## O-vacancy defect in a-In-Ga-Zn-O of metal composition In:Ga:Zn = 2:1:3 (atomic)
DD-PBE0 results
remark: a learned potential made the glass; not checked against measurements
inter-site standard deviation of the lowest single-step vacancy migration energy, charge +2: 0.35 eV

## an O vacancy in amorphous In-Sn oxide (In:Sn = 9:1)
HSE results
remark: a learned potential made the glass; not checked against measurements
inter-site standard deviation of the lowest single-step vacancy migration energy, charge +2: 0.26 eV

## chlorine-on-oxygen substitutional defect in amorphous indium-gallium-zinc oxide (In:Ga:Zn molar ratio of 2:1:1)
HSE results
remark: a learned potential made the glass; not checked against measurements; a lower hop is often missed; one hop doesn't show how mobile it is
standard deviation over sites of the lowest single-hop barrier for Cl migration, charge +1: 0.68 eV

## Cl_i in a-InGaZnO4 (quench rate 270 K/ps)
DD-PBE0 results
remark: a learned potential made the glass; not checked against measurements; a lower hop is often missed; one hop doesn't show how mobile it is
standard deviation over sites of the lowest single-hop barrier for Cl migration, charge -1: 0.52 eV

## Cl on O's site in amorphous Ga-Zn oxide (Ga:Zn = 1:1)
r²SCAN results
remark: a learned potential made the glass; not checked against measurements; a lower hop is often missed; one hop doesn't show how mobile it is
standard deviation over sites of the lowest single-hop barrier for Cl migration, charge +1: 0.54 eV

## amorphous indium niobium oxide (In:Nb = 5:1 in atomic ratio) with interstitial hydrogen
HSE06 (relaxed in HSE06) results
remark: a learned potential made the glass; not checked against measurements; only 4 of 12 sites gave a value; in r2SCAN it would probably ionise first at some sites
standard deviation over sites of the lowest single-hop barrier, charge -1, from H on metal to a hydroxyl: 0.32 eV

## substitutional F on the O site in amorphous In-Ga-O (In:Ga = 3:1)
r²SCAN results
remark: a learned potential made the glass; not checked against measurements; a lower hop is often missed; one hop doesn't show how mobile it is
standard deviation over sites of the lowest single-hop barrier for F migration, charge +1: 0.56 eV

## V_O defect in amorphous In-Zn oxide, In/Zn = 2/1
HISS results
remark: a learned potential made the glass; not checked against measurements; only 7 of 32 sites gave a value; in r2SCAN it would probably ionise first at most sites; a larger cell would probably lower r2SCAN's barrier at most sites
inter-site standard deviation of the lowest single-step vacancy migration energy, charge 0: 0.71 eV

## substitutional Cl on the O site in amorphous In-Zn-O (In:Zn = 5:1)
HISS results
remark: a learned potential made the glass; not checked against measurements; a lower hop is often missed; one hop doesn't show how mobile it is
standard deviation over sites of the lowest single-hop barrier for Cl migration, charge +1: 0.83 eV